elementary step NH₃* + Cl* → NH₂* + HCl* on Rh(211)
functional: r²SCAN+rVV10//rev-vdW-DF2
remark: the same calculation in rev-vdW-DF2 missed its lab check; only an estimate, as no saddle converged; the slab's lower magnetic state isn't used; a reactant or product has no intact minimum
activation energy Ea (reference: reactants adsorbed separately): 1.92 eV

elementary step MoO₂I₂* + B* → MoO₂I* + BI* on Mo(110)
functional: rev-vdW-DF2
remark: this method missed its lab check
activation energy Ea (reference: reactants adsorbed separately): 1.06 eV

elementary step CH₃C(CH)CHC(CH₂)CH₃* + O* → CH₃C(C)CHC(CH₂)CH₃* + OH* on Ru(0001)
functional: RPBE//rev-vdW-DF2
activation energy Ea (reference: reactants adsorbed separately): 1.39 eV

NH₃* + O* → NH₂* + OH* on Ir(111) predosed to 7.8 O per nm², surface cell area 1.03 nm²
functional: rev-vdW-DF2
remark: this method missed its lab check on clean surfaces' barriers; the top lies below the separated reactants or products
activation energy Ea (reference: reactants adsorbed separately): 0.71 eV
reverse activation barrier from the separately adsorbed products: -0.04 eV
TS energy shift, covered minus clean surface, gas-referenced: 0.77 eV

elementary step AlH₃* + ScI₃* → AlH₃I* + ScI₂* on Al/Sc-terminated Al₃Sc(111)
functional: rev-vdW-DF2
remark: this method missed its lab check; the barrier may be too low, as DFT didn't follow the whole path; the top lies below the separated reactants or products
activation energy Ea (reference: reactants adsorbed separately): 1.39 eV